DFT results

| compound | theory | V-H distance (new bond in the first product) [Å] | V-H Mayer bond order (new bond in the first product) | Hirshfeld charge on the V in the first product [e] | Si-N distance (new bond in the second product) [Å] | Si-N Mayer bond order (new bond in the second product) | Hirshfeld charge on the Si at the reaction site in the second product [e] |
|---|---|---|---|---|---|---|---|
| ligand exchange V(N(CH3)2)4 + Si2H6 → VH(N(CH3)2)3 + CH3N(CH3)SiH2SiH3 in the gas phase | ωB97X-D3(BJ) | 1.66 | 0.94 | 0.36 | 1.72 | 1.12 | 0.26 |